(100) surface of TiN, initially bare, where 5.6 N per nm² are each replaced by 3 F, recoil ejection of F from the surface, T = 0 K, cell area A = 0.71 nm², E_recoil = 10.77 eV, outward and ⊥ surface, F bound to 3 substrate Ti atoms, height −2.81 Å relative to the topmost atom, single trajectory by r2SCAN molecular dynamics → largest force drawing F back toward the surface 3.91 eV/Å, F rise at F_max 1.52 angstrom, off-normal flight angle at the point of F escape 0 degrees, in-plane Ek of the F recoil as it escapes the surface 0.00 eV, lattice kinetic energy as the departing F atom clears the slab 1.29 eV, maximum atomic displacement in the slab as the F atom clears the surface 0.72 angstrom